According to optB88-vdW//rev-vdW-DF2, the reaction Ru(PhEt)(chd)* + O* → Ru(cyclo[C(CHCH3)CHCHCHCHCH])(chd)* + OH* on Ru(10-11) (PhEt: ethylbenzene, chd: 1,3-cyclohexadiene) (remark: the same calculation in rev-vdW-DF2 missed its lab check) has an activation barrier with respect to the separately adsorbed reactants of 1.60 eV.
According to rev-vdW-DF2, the reaction WO(OH)Cl2* + H* → WOCl2* + H2O* on Si-terminated tetragonal WSi2(112) (remark: this method missed its lab check; the surface itself rearranges; the saddle is only one stage's, and another may be higher; DFT didn't follow the whole path) has an activation barrier with respect to the separately adsorbed reactants of 2.17 eV.
According to rev-vdW-DF2, the reaction Co(Me-amd)* + H* → Co* + HMe-amd* on Al/Co-terminated CoAl(110) (HMe-amd: N,N'-dimethylacetamidine, Me-amd: N,N'-dimethylacetamidinate) (remark: this method missed its lab check; the program warned about an electronic state) has an activation barrier with respect to the separately adsorbed reactants of 1.40 eV.
At the r2SCAN+rVV10//rev-vdW-DF2 level, the reaction SiH4* + Cl* → SiH3* + HCl* on Mo/Si-terminated tetragonal MoSi2(110) (remark: the same calculation in rev-vdW-DF2 missed its lab check; the top lies below the separated reactants or products) shows an activation barrier with respect to the separately adsorbed reactants of 1.20 eV.
According to rev-vdW-DF2, the reaction (CH3)3CNH* + O* → (CH3)3CN* + OH* on the Mo(110) surface (remark: this method missed its lab check) has an activation barrier with respect to the separately adsorbed reactants of 0.94 eV.
According to rev-vdW-DF2, the reaction Ni(dmap)2* + O* → Ni(CH3N(CH2)CH2CH(CH3)O)(dmap)* + OH* on Ni(111) (dmap: 1-dimethylamino-2-propoxide) (remark: this method missed its lab check) has an activation barrier with respect to the separately adsorbed reactants of 1.39 eV.
According to optB88-vdW//rev-vdW-DF2, the reaction Rh(cod)* + O* → Rh(cyclo[CH2CH2CHCHCH2CHCHCH])* + OH* on Rh(211) (cod: 1,5-cyclooctadiene) (remark: the same calculation in rev-vdW-DF2 missed its lab check) has an activation barrier with respect to the separately adsorbed reactants of 1.14 eV.
According to rev-vdW-DF2, the reaction CHCHCHCHC* + O* → CHCHCCHC* + OH* on the Co(0001) surface (remark: this method missed its lab check) has an activation barrier with respect to the separately adsorbed reactants of 1.35 eV.
According to RPBE//rev-vdW-DF2, the elementary step C6H6* + O* → cyclo-CCHCHCHCHCH* + OH* over Ir(111) has an activation barrier with respect to the separately adsorbed reactants of 1.89 eV.
According to RPBE//rev-vdW-DF2, the elementary step Ta(CH3)* + H* → Ta* + CH4* on Al3Ta(110) with Al termination (remark: the saddle is only one stage's, and another may be higher; a lower minimum lies just before the saddle; DFT didn't follow the whole path) has an activation barrier with respect to the separately adsorbed reactants of 0.39 eV.
At the RPBE//rev-vdW-DF2 level, the elementary reaction Ta(NH2)F4* + H* → Ta(NH2)F3* + HF* on ε-TaN(10-11) with N termination (remark: a reactant or product has no intact minimum) shows an activation barrier with respect to the separately adsorbed reactants of 2.15 eV.
According to rev-vdW-DF2, the elementary step *ScBr3 + *Al → *ScBr2 + *AlBr on the Al–Sc-terminated (111) surface of Al3Sc (remark: this method missed its lab check) has an activation barrier with respect to the separately adsorbed reactants of 0.95 eV.